Task: estimate the r²SCAN+rVV10 result for an individual Ru adatom on Cu(100) in the presence of 0.25 ML of coadsorbed I (remark: not checked against measurements; the added element's arrangement is assumed).
Answer: hopping diffusion barrier in the easiest direction 0.663 eV

Task: estimate the r²SCAN+rVV10 result for a single Rh adatom on Ru(0001) (remark: this method missed its lab check on barriers).
Answer: hopping diffusion barrier in the easiest direction 0.399 eV